| crystal | space group | case | functional | specific surface energy [J/m2] |
|---|---|---|---|---|
| ThMn4Al8 | No. 139 | (111) face | r2SCAN meta-GGA | 1.53 |
| La3Pt5 | No. 189 | (11-21) face | r2SCAN meta-GGA | 1.04 |
| Cu8In7AlSe8S8 | C2 | (10-1) surface | r2SCAN meta-GGA | 0.53 |
| RbSeS4 | P-1 | (10-1) surface | r²SCAN+rVV10 | 0.17 |
| GaSn2Bi | No. 160 | (02-21) face | r²SCAN+rVV10 | 0.69 |
| Lu3Ni2Ga4 | No. 62 | (103) face, spin polarisation off | r2SCAN meta-GGA | 1.25 |
| Ta11NiSi24 | No. 5 | (11-1) face, spin polarisation off | r2SCAN meta-GGA | 1.86 |
| CuGeSiP3 | No. 8 | (100) face | DFT-LDA | 1.11 |
| Ti4Zn3Ga | No. 47 | (112) face | r2SCAN meta-GGA | 1.79 |
| Rb3Bi2I6Br3 | P21/c | (101) surface | r²SCAN+rVV10 | 0.19 |
| BaMgBiF | No. 129 | (102) face | r²SCAN+rVV10 | 0.55 |
| Pd13B2 | No. 2 | (1-10) face | r2SCAN meta-GGA | 1.68 |